DFT results

## HgNa2GeS4 (space group Fmm2)
PET-MAD-S 1.6 (machine-learned potential) results
volume: 25.2 Å³ per atom

## Ge4Sn2STe5 (space group Cm)
MACE-MPA-0 (machine-learned potential) results
remark: doubtful
volume: 28.9 Å³ per atom

## CuB2C8N8 (space group C2/m)
SevenNet-0+D3(BJ) (machine-learned potential) results
volume: 14.6 Å³ per atom

## TiZrGeSi3 (space group C2)
DFT (LDA) results
volume: 15.2 Å³ per atom